SnGeSc4Se8 [R3m] by PBEsol0 => calculated band gap 2.09 eV
α-gallium oxide [R-3c] by DFT-HSE06 => calculated minimum direct energy gap 4.854 eV, direction-averaged hole mass mh (harmonic mean) 1.273 m0; vs experiment: smallest direct gap = 5.32 eV (corundum)
AuCu3-type uranium trialuminide, +2.25% strain along the [001] axis, no transverse cell relaxation by SevenNet-0 (machine-learned potential) (remark: not the ground state) => strain energy per atom 4.006 meV per atom, uniaxial stress σ (positive in tension) 2.890 GPa
orthorhombic SrSnS2 [Amm2] by MACE-MPA-0 (machine-learned potential) (remark: doubtful: it includes the strain energy of another functional's geometry) => formation energy -1.26 eV/atom
tetragonal MgIn2 [I4/mmm], under uniaxial strain of +4.5% in the [110] direction by MACE-MPA-0 (machine-learned potential) => lowest Γ-point phonon frequency excluding acoustic modes (imaginary reported as negative) 35.45 1/cm
rock-salt uranium arsenide by HISS => magnetic moment per atom 1.49 μB per atom
titanite-type CaGe2O5 [C2/c], at 16 GPa by DFT-r2SCAN => a-axis lattice constant 6.254 Å, unit-cell edge length b 8.611 Å, unit cell dimension c 6.639 Å, density 5.292 g cm⁻³, average nearest-neighbour interatomic distance 1.808 Å, shortest center-to-vertex distance in the Ca coordination polyhedron 2.251 Å; vs experiment: CaGe2O5 (phase not stated) at ambient pressure: density = 4.86 g/cm³
Ni4SnSiO8 [F-43m], spins parallel by HLE17 => magnetic moment per atom 0.57 μB per atom
Ti3NbC2N2 [R3m], -3% uniaxial strain along [11-20] by GFN1-xTB (tight binding) => strain energy per atom 8.708 meV per atom, uniaxial stress σ (positive in tension) -10.71 GPa
tetragonal Ca2Ir4ZnPb3 [P-4m2] by optB88-vdW => calculated band gap 0.00 eV
rhombohedral CoAgSn6 [R-3] by DFT-HSE06 => lowest Γ-point phonon frequency excluding acoustic modes (imaginary reported as negative) 31.08 1/cm
hexagonal NpAlGa [P6/mmm], (0001) biaxial strain, ε = +2.4% by DFT-PBEsol => a-axis lattice constant 4.852 Å, unit cell dimension c 10.91 Å, density 9.963 g cm⁻³, average nearest-neighbour interatomic distance 2.706 Å, shortest center-to-vertex distance in the Np coordination polyhedron 2.652 Å, maximum distance from Np to its first-shell neighbors 3.142 Å